## Hf2Ta3C5 (I4/mmm)
GGA-PBE results
DOS within ~0.2 eV of E_F: 0.285 states/eV per atom

## HfSnO4 (P21/m), (010) facet, 5.2 Å film
HSE06@PBE results
computed band gap E_g: 3.5 eV